formula & symmetry & case & theory & remark & substitutional energy [eV] \\
\hline
ordered PtGe$_{0.5}$Si$_{0.5}$ & Pmc2$_{1}$ & substitutional copper impurity at the platinum site (Cu$_\text{Pt}$) (next to 4 Ge, 4 Pt and 2 Si), 1 in 16 & r²SCAN & doubtful: it includes the strain energy of another functional's geometry & 1.4 \\
tetragonal PtS & - & substitutional chlorine impurity at the sulfur site (Cl$_\text{S}$), 1 in 16 & PET-OMat-S (machine-learned potential) & - & 1.2 \\
delafossite PdCoO$_{2}$ & - & substitutional copper impurity at the cobalt site (Cu$_\text{Co}$), 1 in 7 & r2SCAN+rVV10 & - & 2.0 \\
ordered Sn$_{0.25}$Si$_{0.25}$Ge$_{0.5}$ & R3m & substitutional indium impurity at the silicon site (In$_\text{Si}$) (site 2 of 2), 1 in 8 & PBEsol & - & 0.2 \\
Si$_{5}$C & P3m1 & substitutional phosphorus impurity at the carbon site (P$_\text{C}$), 1 in 4 & r²SCAN & doubtful: it includes the strain energy of another functional's geometry & -2.0 \\
Ti$_{2}$AlC MAX phase & P6$_{3}$/mmc & substitutional boron impurity at the carbon site (B$_\text{C}$), 1 in 8 & LDA & doubtful: it includes the strain energy of another functional's geometry & 1.6 \\
ordered SnS$_{0.5}$Se$_{0.5}$ & R$\bar{3}$m & substitutional antimony impurity at the selenium site (Sb$_\text{Se}$), 1 in 7 & r²SCAN & doubtful: it includes the strain energy of another functional's geometry & 0.9 \\
TiMoSe2Te2 & P-6m2 & As substituting for Se, under -0.8% of biaxial strain in the (0001) plane (on the ordered crystal's own axes), 1 in 8 & LDA & doubtful: it includes the strain energy of another functional's geometry & 1.1 \\
cubic diamond (C) & - & substitutional antimony atom (Sb$_\text{C}$), 1 in 54 & r²SCAN & doubtful: it includes the strain energy of another functional's geometry & 16.5 \\
Mg$_{2}$AsI & P3m1 & substitutional aluminum impurity at the magnesium site (Al$_\text{Mg}$) (3-fold site), under -0.75% of biaxial strain in the (0001) plane (on the ordered crystal's own axes), 1 in 18 & PBEsol & doubtful & 1.0 \\
NbSeTe & P$\bar{6}$m2 & substitutional bismuth impurity at the selenium site (Bi$_\text{Se}$) (site 1 of 2), 1 in 12 & MACE-MPA-0 (machine-learned potential) & doubtful: it includes the strain energy of another functional's geometry & 1.7 \\
InAlSb2 & R3m & Hg substituting for In, 1 in 7 & PET-OMat-S (machine-learned potential) & - & 0.7 \\
AgCl & R-3m & O substituting for Cl, under +2.4% of biaxial strain in the (111) plane, 1 in 16 & PBE+D3(BJ) & - & 1.8 \\
sinoite (Si$_{2}$N$_{2}$O) & - & substitutional antimony impurity at the silicon site (Sb$_\text{Si}$), 1 in 12 & r²SCAN & doubtful: it includes the strain energy of another functional's geometry & 6.5 \\
1T-SnSe$_{2}$ & - & substitutional chlorine impurity at the selenium site (Cl$_\text{Se}$), 1 in 18 & LDA & doubtful: it includes the strain energy of another functional's geometry & -1.1 \\
InS & - & substitutional iodine impurity at the sulfur site (I$_\text{S}$) in a sheet, 1 in 18 & PBEsol & doubtful & 1.3 \\
As2Se3 & - & S substituting for Se (site 3 of 3) in a sheet, 1 in 18 & PET-MAD-S 1.6 (machine-learned potential) & - & -0.1 \\
GaAl$_{2}$ & P$\bar{3}$m1 & substitutional germanium impurity at the gallium site (Ge$_\text{Ga}$), 1 in 9 & rev-vdW-DF2 & doubtful: it includes the strain energy of another functional's geometry & 0.2 \\
Ti6Pt7Al16 & Fm-3m & Sn substituting for Al (12-fold site), 1 in 16 & PBE & - & 1.7 \\
Cd$_{8}$Zn$_{3}$HgS$_{2}$Se$_{10}$ & P1 & substitutional bismuth impurity at the selenium site (Bi$_\text{Se}$) (site 4 of 10), 1 in 10 & AM05 & doubtful: it includes the strain energy of another functional's geometry & 2.3 \\
InGaSSe & Cm & substitutional chlorine impurity at the sulfur site (Cl$_\text{S}$), 1 in 9 & PBE+D3(BJ) & doubtful & 0.3 \\
In$_{2}$GaSb$_{2}$As & Cm & substitutional aluminum impurity at the gallium site (Al$_\text{Ga}$), 1 in 6 & PBE & - & -0.1 \\
TaNb$_{2}$CN$_{2}$ & P$\bar{6}$m2 & substitutional molybdenum impurity at the niobium site (Mo$_\text{Nb}$), 1 in 8 & SevenNet-l3i5 (machine-learned potential) & - & 0.9 \\
KNaTiF$_{6}$ & F$\bar{4}$3m & substitutional barium impurity at the potassium site (Ba$_\text{K}$), 1 in 4 & PET-OMat-S (machine-learned potential) & - & -1.7 \\